Calculated properties

r²SCAN gives an O atom (bonded to 3 Ga; 3.59 Å from the defect) at an O vacancy holding two H (charge 0; as two H on metals; the missing O was bonded to 2 In and 2 Ga; nearest metals Ga at 2.2 Å, In at 2.3 Å, In at 2.4 Å, Ga at 2.5 Å and In at 3.4 Å) in amorphous 2:3:1 indium-gallium-zinc oxide (remark: not checked against measurements; a learned potential made the glass; with the core hole its sign may differ) an initial-state O 1s core-level shift (CLS) from the mean O binding energy in the defect-free film of 0.81 eV and an initial-state O 1s core-level binding energy shift relative to the same atom in the defect-free structure of 0.14 eV.
PBEsol gives the band of the antisymmetric Mo-Cl stretch of Cl bonded to Mo and Ru (one mode per cell) at the reacting site after the step MoCl4* → MoCl3* + Cl* (earlier: MoCl5 dissociates at its bond to Cl) on clean Ru(0001) (1.0 nm² cell) (remark: such values missed their lab check in r2SCAN+rVV10; the product may have lower forms) a harmonic wavenumber of 315 1/cm.
r²SCAN predicts that a Ga atom (bonded to 4 O; 3.86 Å from the defect) at interstitial H (charge -1; as H on metal; nearest metals Zn at 1.6 Å, Zn at 1.6 Å, Ga at 2.7 Å, Ga at 3.0 Å and Ga at 3.4 Å) in amorphous ternary oxide containing gallium and zinc in a mole ratio of 1 to 1 (remark: not checked against measurements; a learned potential made the glass; usually not the lowest form at this charge; includes a lasting rearrangement of the glass; without the cell's charged background, about 0.2 eV higher per unit of positive charge; with the core hole its sign may differ) has an initial-state Ga 1s core-level shift (CLS) from the mean Ga binding energy in the defect-free film of -0.23 eV and an initial-state Ga 1s core-level binding energy shift relative to the same atom in the defect-free structure of 0.04 eV.
harmonic transition-state theory on RPBE//rev-vdW-DF2 gives the reaction SiH2I2* → SiH2I* + I* on Si-terminated tetragonal WSi2(112) precovered with 9.6 CO per nm² (1.24 nm² cell) (remark: the surface itself rearranges; the layer rearranges into a lower form than its reference; an adsorbed state may be short-lived; the layer has a lower arrangement that the search missed; the barrier may be too high, as the path starts above the reactants' lowest state; counts from the reactant's rearranged layer; the top may be too high, as its layer is in a higher form than the reactant's; the search may have missed a lower arrangement of the layer; may include a further rebuilding of the surface; the layer is metastable; only an estimate, as no saddle converged; the reactant is unbound in this method, so this means little) a base-10 logarithm of the forward reaction rate constant in s⁻¹ at 200 °C of -4.8, a base-10 logarithm of the forward reaction rate constant in s⁻¹ at 300 °C of -1.5 and a base-10 logarithm of the forward reaction rate constant in s⁻¹ at 400 °C of 0.8.
r²SCAN gives an O atom (bonded to 2 Ga and 1 Zn; 3.84 Å from the defect) at interstitial H (charge -1; as a hydroxyl; nearest metals Zn at 2.5 Å, Zn at 2.5 Å, Zn at 3.3 Å, Zn at 3.4 Å and Zn at 3.6 Å) in amorphous ternary oxide containing gallium and zinc in a mole ratio of 1 to 5 (remark: such values missed their lab check; a learned potential made the glass; it may ionize in a larger cell; metals trap two of the electrons, and in HSE06 such forms are almost never as stable as charge +1) a ¹⁷O quadrupolar coupling constant C_Q of 4.57 MHz and a quadrupole asymmetry parameter η of 0.49.
PBEsol on HSE06 geometries gives Si on Hf's site next to Sn on Hf's site in monoclinic HfO2 (P21/c) (charge -1, spin 1/2, about C1 symmetry, nucleus: O with 2 Hf at 2.04 to 2.06 Å and 1 Sn at 2.16 Å, 2.16 Å from the atom with the most spin) (remark: this charge is never the stable one) a ¹⁷O Fermi contact term of -24.5 MHz, an anisotropic ¹⁷O hyperfine coupling constant b (A∥ = a + 2b) of -7.82 MHz, a quadrupolar coupling constant χ of oxygen-17 of 1.06 MHz and a spin-up minus spin-down electron count in the atom's Voronoi cell of 0.054 electrons.
r2SCAN+rVV10 predicts that the reaction Si-O + H2 → Si-H + H-O of one molecule with one Si-O bond in amorphous Zn2SiO4 (at one 1.61 Å bond picked as typical, with the attacked Si bonded to 4 O, and the leaving O to 1 Si and 2 Zn at angles of 118° and 148° to the bond) (remark: not checked against measurements; a learned potential made the glass; the search is unsure in glasses with a metal) has an energy of the unreacted molecule adjacent to the bond vs. the isolated molecule and guest-free glass of -0.12 eV.
HSE06 predicts that Mn on the Ga site in cubic Ga₃AlP₄ (P-43m) (an ordered alloy) (remark: this method missed its lab check on levels) has a ZPL position for electron capture by a center of charge 0 of 1.88 eV, a relaxation energy E_rel (electron capture, initial charge 0) of 0.22 eV, an average phonon energy for electron capture in charge state 0 of 35 meV, a lower bound on the Huang–Rhys factor S for electron capture in charge state 0 of 6.3, a configuration-coordinate crossing-point barrier for electron capture by the 0 charge state of 3.15 eV and a luminescence band maximum for radiative capture of an electron by the defect with charge 0 of 1.66 eV.
HISS predicts that N_O near the a-Al₂O₃/a-InGaZnO₄ interface (1.4 Å into the amorphous Al2O3 from interface 2, at a site bonded to 3 Al) (remark: one site in one model; shallow levels aren't counted; includes a wider rearrangement of the stack; a more oxidized form may be more stable; a charge that is stable in HSE06 wasn't tried in r2SCAN) has a stable charge state at the a-InGaZnO₄ VBM of 5 e and a stable charge state at the CBM of amorphous InGaZnO₄ of -1 e.
r2SCAN on HSE06 geometries predicts that S on C's site next to a vacancy of Si in 4H-SiC (P63mc) (4H polytype, charge +1, spin 3/2, on the hexagonal site of Si and the quasi-cubic site of C, about Cs symmetry, nucleus: Si with 4 C at 1.85 to 1.89 Å, 1.85 Å from the atom with the most spin, mean of 2 alike) (remark: a state with opposed spins is lower; the ground state is unsure; the isotropic part lacks core polarization) has an isotropic hyperfine interaction with the ²⁹Si nucleus of 10.9 MHz and an axial component b of the ²⁹Si hyperfine tensor (A∥ = a + 2b) of 0.15 MHz.
r2SCAN on r2SCAN+rVV10 geometries predicts that the reaction Si-C + HCl → Si-Cl + H-C of one molecule with one Si-C bond in Si₄₀C₄₄H₆₀ model of a-SiC:H at 42 at% H (at one 1.88 Å bond picked for a low transition state, with the attacked Si bonded to 3 C and 1 Si, and the leaving C to 2 H and 2 Si at angles of 111°, 111° and 112° to the bond) (remark: the same calculation in r2SCAN+rVV10 missed its lab check on reaction energies; the glass is a bond-switching model) has an energy of reaction from the separated gas molecule and glass, negative when energetically favored of -0.41 eV.
binary-encounter-Bethe (BEB) theory on G0W0 levels//ωB97X-D3(BJ) gives gaseous pyrrolidine (remark: not checked against measurements) a total ionisation cross section σ_ion for 70 eV electrons of 13.7 Å², a total ionisation cross section σ_ion for 100 eV electrons of 13.3 Å², a total ionisation cross section σ_ion for 200 eV electrons of 10.6 Å², a total ionisation cross section σ_ion for 500 eV electrons of 6.18 Å² and a total ionisation cross section σ_ion for 1000 eV electrons of 3.74 Å².
PBEsol on r2SCAN geometries predicts that an added iridium atom in densified amorphous SiO₂ (charge +2, Fermi level at mid-gap, mean over cells' lowest sites) (remark: not checked against measurements; the glass is a bond-switching model) has a dissolution energy relative to bulk Ir of 7.49 eV and a formation energy with μ_Ir set to the energy of an isolated Ir atom of -0.89 eV.
r2SCAN+rVV10 gives the band of the twist of CH2 bonded to two C (mixed with the rock of CH3 bonded to C; one mode per cell) at the reacting site after the step Si-H* + Ru(EtCp)(dmpd) → Si-Ru(EtCp)* + Hdmpd (dmpd = 2,4-dimethylpentadienyl) on Si(100)-(2×1), with one H on each dimer atom (1.2 nm² cell) (remark: not checked against measurements; the product may have lower forms) a per-cell infrared absorption intensity for light polarized normal to the surface of 2.1 km/mol.
r²SCAN gives an O atom (bonded to 1 In and 3 Zn; 3.99 Å from the defect) at interstitial H (charge -1; as H on metal; nearest metals Zn at 1.6 Å, In at 1.9 Å, Zn at 2.1 Å, Zn at 2.6 Å and Zn at 3.2 Å) in amorphous In-Zn oxide (In:Zn = 1:2) (remark: such values missed their lab check; a learned potential made the glass; usually not the lowest form at this charge) a ¹⁷O quadrupolar coupling constant C_Q of -2.20 MHz and a quadrupole asymmetry parameter η of 0.69.
harmonic transition-state theory on optB88-vdW//rev-vdW-DF2 gives the decomposition of chemisorbed or physisorbed TiCl₃ to surface-bound TiCl₂ and Cl on Si/Ti-terminated Ti₅Si₃(0001) (remark: the same calculation in rev-vdW-DF2 missed its lab check on barriers; the program warned about an electronic state) a base-10 logarithm of the forward reaction rate constant in s⁻¹ at 200 °C of 8.7, a base-10 logarithm of the forward reaction rate constant in s⁻¹ at 300 °C of 9.4, a base-10 logarithm of the forward reaction rate constant in s⁻¹ at 400 °C of 9.9 and a log10 of the reverse rate constant in s⁻¹ at 300 °C, per site at unit coverages of 5.2.
r2SCAN on HSE06 geometries predicts that Te on the P site paired with Si on the Ga site in zinc-blende GaP (F-43m) (charge +1, spin 1/2, about C3v symmetry) (remark: this charge is never the stable one) has a total spin population on the Ga atoms of 0.28 electrons, a total spin population on the P atoms of 0.28 electrons, a total spin population on the Si atoms of 0.41 electrons and a total spin population on the Te atoms of 0.03 electrons.
transition-state theory on RPBE with r2SCAN+rVV10's prefactor gives a single Nb adatom on the Cu(100) surface (remark: the same calculation in r2SCAN+rVV10 missed its lab check on barriers) an adatom hop rate per path along the easy diffusion direction at 25 °C of 3700 s⁻¹, an adatom hop rate per path along the easy diffusion direction at 100 °C of 230000 s⁻¹, an adatom hop rate per path along the easy diffusion direction at 250 °C of 2.5e+07 s⁻¹ and an adatom hop rate per path along the easy diffusion direction at 400 °C of 3.4e+08 s⁻¹.
r²SCAN predicts that interstitial Cl in Pd2Si (P-62m) (most stable site, Cl next to 9 Pd and 2 Si, host Si displaced off the lattice sites) has a nearest Cl–Pd separation of 2.47 Å, a nearest Cl–Si separation of 2.95 Å and a distance from Cl to the nearest ideal Si lattice site (vacant) of 1.75 Å.
r²SCAN predicts that an In atom (neighbours O at 2.03, 2.06, 2.07 and 2.08 Å; nearest metal In at 3.36 Å; 5.95 Å from the defect) at an O vacancy holding one H (charge 0; as H on metal; the missing O was bonded to 2 Ga and 1 Zn; nearest metals Ga at 1.8 Å, Ga at 1.8 Å, In at 3.0 Å, Zn at 3.1 Å and Zn at 4.0 Å) in amorphous InGaZnO4 of low density (5.24 g/cm³) (remark: not checked against measurements; a learned potential made the glass; this method's Ga and In couplings were 30 to 70% too small in two measured radicals; the isotropic part lacks core polarization; this form is never the stable one in HSE06) has a ¹¹⁵In hyperfine tensor average (A_xx + A_yy + A_zz)/3 of 52.7 MHz, a ¹¹⁵In hyperfine coupling tensor principal component (smallest in magnitude) of 51.9 MHz, a ¹¹⁵In hyperfine coupling tensor principal component (intermediate in magnitude) of 52.0 MHz and a ¹¹⁵In hyperfine coupling tensor principal component (largest in magnitude) of 54.3 MHz.
optB86b-vdW gives a bilayer of HfSSe (S-Hf-Se from the bottom) on GaSe in AbbA BaC stacking (sites lettered from the bottom, anions in capitals, strained to a common lattice) (remark: not checked against measurements; sensitive to the choice of valence shells) an interlayer distance between facing atomic planes of 3.160 Å.
r²SCAN gives an O vacancy with added NH near the interface of amorphous SiO2 on amorphous InGaZnO4 (2.2 Å into the amorphous InGaZnO4 from interface 1) (remark: one site in one model; the passivant doesn't stay bonded at the defect; this method missed its lab check) an oxygen-hydrogen bond length, charge state +6 of 0.998 Å, a harmonic O-H stretching-mode wavenumber (q = +6) of 3075 1/cm, an O-H stretching-mode wavenumber including anharmonicity, charge state +6 of 2701 1/cm, a harmonic ω(O-D) at charge state +6 of 2239 1/cm and an anharmonic O–D stretching-mode wavenumber (q = +6) of 2045 1/cm.
r2SCAN+rVV10 predicts that Au6 adsorbed on single-layer 1T-SnS₂ (lowest form found, unreacted with the surface) (remark: this method missed its lab check; rests on an intact structure that is metastable against reacting with the surface) has a binding energy per atom relative to isolated adatoms (positive = bound) of 1.01 eV and an E_(N−1) + E_1 − E_N (adsorbed clusters and isolated adatom) of 1.07 eV.
LDA predicts that rock salt Al0.67Sc0.33N with As on 4.17% of the anion sites (stress-free, one quasi-random Al32Sc16N46As2 cell) (remark: not checked against measurements) has a cell parameter a of 4.243 Å.
HISS gives an O vacancy with 2 N in place of 2 O beside it near the interface of monoclinic HfO2(001) on amorphous SiO2 (0.2 Å into the monoclinic HfO2 from interface 1) (remark: one site in one model; a metastable level in HSE06; involves a charge at which two N have bonded as N2 or its anion; a nearby site is lower; a lower state of another sort isn't counted; the defect moves or rebonds away from this site; includes a wider rearrangement of the stack; the same calculation in HSE06 missed its lab check) a thermodynamic transition level ε(+4/+3) referenced to the valence band maximum of monoclinic HfO₂ of 2.47 eV.
RPBE predicts that diffusion of the Ni vacancy along the coincidence interface of Si-terminated NiSi2(111) with Ta-terminated WC-type TaN(0001) (matched at 7:12 surface cells, rotated by 10.9°, TaN strained by -1% and -1%) (remark: the same calculation in r2SCAN missed its lab check; an idealized interface) has an energy barrier to migration along [-101] of 1.15 eV, an energy barrier to migration along [1-21] of 1.15 eV, a lowest activation energy for migration along the boundary minus that in the bulk of -0.69 eV and a migration barrier in the easiest direction minus the bulk's, plus the segregation energy of -1.15 eV.
r²SCAN predicts that W at the coincidence interface of Ir(111) with N-terminated WC-type TaN(0001) (one solute atom per 1.02 nm², matched at 16:13 surface cells, rotated by 13.9°, TaN strained by 2.7% and 2.7%) (remark: not checked against measurements; an idealized interface, with no sites tried inside the TaN; the fracture surfaces are metastable) has a free-surface segregation energy in iridium, solute on the Ir fracture surface, referenced to a bulk substitutional site (negative if bound) of -0.35 eV.
LAK on r2SCAN geometries gives an O atom (bonded to 1 In and 3 Zn; 2.58 Å from the defect) at an O vacancy (charge +2; the missing O was bonded to 2 In and 2 Zn; nearest metals In at 2.4 Å, In at 2.7 Å, Zn at 2.7 Å, Zn at 2.7 Å and Zn at 2.7 Å) in amorphous ternary oxide containing indium and zinc in a mole ratio of 1 to 1 (remark: such values missed their lab check; a learned potential made the glass) a ¹⁷O quadrupolar coupling constant C_Q of 1.55 MHz.
HSE06 predicts that Hf on Zr's site next to Ti on Zr's site in monoclinic ZrO2 (P21/c) (charge -2, spin 1, about C1 symmetry, nucleus: Hf with 7 O at 2.08 to 2.27 Å, part of the defect, 3.4 Å from the atom with the most spin) (remark: hardly checked against measurements for such a metal; the isotropic part lacks core polarization) has an isotropic component of the ¹⁷⁷Hf hyperfine tensor of 3.48 MHz and a ¹⁷⁷Hf dipolar HFC A_dip (A∥ = A_iso + 2A_dip) of -0.10 MHz.
HSE06 gives Pb on the C site in orthorhombic Si₂CN₄ (Aea2) (with the pure elements as reservoirs) (remark: not checked against measurements) a defect formation energy at the valence band maximum (q = -3) of 17.23 eV.
r²SCAN gives cubic Ni₃Si (Pm-3m) (L12 structure, in tension along [110], other stresses relaxed) (remark: past the first instability in r2SCAN) a strain energy at 5% tensile strain of 21.2 meV/atom, a strain energy at 7.5% tensile strain of 42.1 meV/atom, a strain energy at 8.1% tensile strain of 47.7 meV/atom, a strain energy at 8.8% tensile strain of 53.6 meV/atom, a strain energy at 9.3% tensile strain of 58.7 meV/atom and a strain energy at 10% tensile strain of 65.5 meV/atom.
PBE0-D3(BJ)/SMD//B3LYP-D4 predicts that the aqueous cleavage of the Si-Si bond of Si(OH)-Si at a corner of a ten-atom cage cut from silicon and capped with H, as on a (111) face (a cluster model of silicon) by water (helped by H3PO4) (3 further explicit waters, etchant at 1 mol/L, an alternative to the lowest path found, associative path) (remark: this method missed its lab check; the vibrations don't confirm a saddle) has a ΔG‡(25 °C, largest rise from reactants or any earlier minimum) of 111.5 kJ mol⁻¹.